formula; symmetry; system; functional; remark; result; lab value
Co2Al3; P-3m1; on the lattice of Co2Ga3; LDA; -; DOS near EF (about ±0.2 eV) 0.755 states/eV per atom; -
NiSi2 (nickel disilicide); C2/m; same cell size and shape as PtSi2; PBEsol+DMFT; -; "largest lasting magnetic moment of any d shell in the paramagnetic regime 0.041 Bohr magnetons; maximum equal-time d-shell moment 1.002 Bohr magnetons; quasi-particle mass in units of the bare band mass 1.125"; -
YbPt; Pm-3m; -1.2% biaxial strain in the (111) plane; HSE06; -; "strain energy 2.857 meV/atom; average in-plane stress (tensile positive) -1.834 GPa"; -
GaB3NP3; Pm; -; LDA; -; DOS near EF (about ±0.2 eV) 0.079 states/eV per atom; -
ordered Rb1.5K0.5CdPb; Pm; -; WC; doubtful: the gap is so narrow that the bands may be crossed or inverted; calculated Eg 0.07 eV; -
W2RuNi2Si4; P3m1; -; r2SCAN+rVV10; -; atomic volume 14.6 Å3/atom; -
Cu2MgSiSSe3; Cm; -; PET-OMat-S (machine-learned potential); -; lowest optical-branch frequency at the BZ center (negative for an imaginary mode) 58.97 cm^-1; -
Ge2Sb2Se5; P-3m1; P-3m1 ordered phase, 43% dissimilar pairs; r2SCAN+rVV10; -; calculated Eg 0.00 eV; -
ordered KTa0.75Nb0.25O3; Im-3m; -1% (111) biaxial strain; MACE-MPA-0 (machine-learned potential); -; "strain energy 2.645 meV/atom; average in-plane stress (tensile positive) -3.248 GPa"; -
ordered Sc2S0.5Se1.5Te; R3m; -; HSE06+D3(BJ); -; calculated Eg 1.22 eV; -
ordered Sr0.5Ca0.5Ni2F6; C2/m; +2% (001) biaxial strain; CHGNet 0.3.0 (machine-learned potential); -; atomic volume 14.0 Å3/atom; -
Ba2MnTaO6; I4/mmm; -; PBE+U; -; E_f -3.10 eV atom⁻¹; -
wurtzite GaP; P63mc; +2.25% shear strain between [1-100] and [11-20]; PBEsol; -; "direction-averaged hole mass mh (harmonic mean) 0.260 m_0; strain energy 1.699 meV/atom; tangential stress 1.201 GPa"; unstrained GaP (cubic, F-43m): hole mass = 0.6 m_e
α-UCdO4; -; -; PBEsol+D3(BJ); -; "lowest optical-branch frequency at the BZ center (negative for an imaginary mode) 94.86 cm^-1; direction-averaged optical dielectric constant 7.294; n∞ (orientational average) 2.701; signed birefringence (nε − nω) -0.195"; -
CoIr4Zn; P4/mmm; -; PBEsol; -; lowest optical-branch frequency at the BZ center (negative for an imaginary mode) 63.39 cm^-1; -
BaCaMnO4; I4mm; uniaxial [001] strain of +1.5%, laterally clamped; r2SCAN+rVV10; doubtful; effective mass of electrons 0.41 m_0; -
Ce2STeH2; P-3m1; -; r2SCAN; -; E_f -1.47 eV atom⁻¹; -
LaCo; P63/mmc; -1% biaxial strain in the (0001) plane; PBEsol; -; calculated Eg 0.00 eV; -
MnZn2InN; P4/mmm; -; HSE06; doubtful: it includes the strain energy of another functional's geometry; E_f 0.21 eV atom⁻¹; -
ordered Sc0.375Ga0.125Al0.5N; Cm; -2% (010) biaxial strain; HSE06; -; atomic volume 11.6 Å3/atom; -
Al3Mo2Cu; P4/mmm; +2% biaxial strain in the (001) plane; PBEsol; -; "DOS near EF (about ±0.2 eV) 0.565 states/eV per atom; strain energy 8.673 meV/atom; average in-plane stress (tensile positive) 4.669 GPa"; -
Mn23C6; Fm-3m; pressurized to 1.5 GPa; r2SCAN; doubtful; "DOS near EF (about ±0.4 eV) 0.704 states/eV per atom; DOS spin polarization near EF 6.14 %; maximum spin magnetic moment on a single atom 3.451 Bohr magnetons"; -
Co3NiAl2; Cm; -; HSEsol; -; calculated Eg 0.00 eV; -
Sr2Zn4GeSi3; P-4m2; -; sX-LDA; -; DOS near EF (about ±0.2 eV) 0.173 states/eV per atom; -